Simulation summary

Within ωB97M-V//ωB97X-D3(BJ) (ωB97X-V for some structures), an intermediate of the gas-phase ligand exchange WOF4 + AlH(CH3)2 → WH(O)F3 + Al(CH3)2F (singlet, with both the old and the new bonds) (remark: not checked against measurements) is found to have an enthalpy at 298 K with respect to the infinitely separated reactants of -142.0 kJ mol⁻¹.
an intermediate of the gas-phase reaction HfCl4 + SiH3OSiOSiH3 → Hf(SiCl(OSiH3)2)Cl3 (singlet, with both the old and the new bonds; second reactant: a molecular model of a twofold Si, which is a silylene; surface modeled: silica) was studied in PW6B95-D3(BJ)//ωB97X-D3(BJ) (remark: not checked against measurements), where its enthalpy at 298 K with respect to the infinitely separated reactants equals -105.6 kJ mol⁻¹.